Crystal, Symmetry, System, Method, Remark, Result
2H-MoSe2, -, Se-site Bi (Bi_Se), hybrid DFT (HSE06), "spin-orbit coupling matters here, and is left out; not checked against measurements", (0/−1) level relative to the valence band maximum 0.22 eV; (0/−1) level's depth below the conduction band minimum 1.19 eV
Sn-site Pb in free-standing 1T-SnSe2 single layer, -, -, dielectric-dependent range-separated hybrid r2SCAN, a charge is only barely stable; such values missed their lab check, (−1/−2) level relative to the valence band maximum 2.28 eV; (−1/−2) level's depth below the conduction band minimum 0.08 eV; charge-state transition energy E(-1/-2) on the absolute vacuum scale -4.77 eV
4H-SiC, -, "Ge–Mg complex (Ge_Si–Mg_Si), hk configuration on Si sites, total magnetic moment 2 μ_B for q = 0 and 1 μ_B for q = -1", HISS, the pair isn't bound at some charges; this method missed its lab check, (0/−1) level relative to the valence band maximum 0.90 eV; (0/−1) level's depth below the conduction band minimum 2.78 eV
β-Ga2O3, C2/m, "O-site Se (Se_O), O site in a shell of 3 Ga, mean radius 1.91 Å, charge states +3 and +2 with net moments of 1 μB and 0 μB respectively", DFT (r2SCAN), one charge is never the lowest (negative U); this method missed its lab check, (+3/+2) level relative to the valence band maximum 0.05 eV; (+3/+2) level's depth below the conduction band minimum 2.98 eV
luzonite Ga3AlAs4, -, "Ga-site K (K_Ga), alloy with ordered site occupancies", hybrid DFT (HSE06), a charge may not be stable, (0/−1) level relative to the valence band maximum 0.63 eV; (0/−1) level's depth below the conduction band minimum 1.04 eV; (−1/−2) level relative to the valence band maximum 0.77 eV; (−1/−2) level's depth below the conduction band minimum 0.90 eV
an extra Co atom in organosilicate glass (SiCOH) with CH2 as a quarter of its bridges, -, mean over cells' lowest sites, r2SCAN+rVV10 on r2SCAN geometries, not checked against measurements; the glass is a bond-switching model, (+2/+1) level relative to the valence band maximum 0.71 eV; (+1/0) level relative to the valence band maximum 2.85 eV; (0/−1) level relative to the valence band maximum 3.93 eV
HfSiO4, I4_1/amd, "La–Ti complex (La_Hf–Ti_Hf), lowest-energy structure taken separately for each charge", HSEsol, not checked against measurements, "(+1/0) level relative to the valence band maximum 0.26 eV; pressure derivative of the (+1/0) level position above the valence-band maximum -4 meV/GPa; pressure coefficient of the (+1/0) transition level relative to the conduction band, as depth below the CBM 27 meV/GPa"
sphalerite (ZnS), -, Ta interstitial (Ta_i), hybrid DFT (HSE06), "a lower state may be missing; spin-orbit coupling matters here, and is left out; less sure for a partly filled d or f shell; the host's gap may be too narrow; this method missed its lab check", (+3/+2) level relative to the valence band maximum 0.70 eV; (+3/+2) level's depth below the conduction band minimum 2.68 eV; (+2/+1) level relative to the valence band maximum 2.35 eV; (+2/+1) level's depth below the conduction band minimum 1.03 eV; (+1/−1) level relative to the valence band maximum 3.14 eV; (+1/−1) level's depth below the conduction band minimum 0.24 eV